Calculated properties

- Rb3Sc2Cl9 in R-3c, (10-11) surface, ending in Cl (out of RbCl3) over RbCl2 (out of RbCl3), Sc, Cl, RbCl, Cl, Sc, RbCl3, RbCl3 and Sc: r2SCAN+rVV10 theoretical E_g,surf 4.23 eV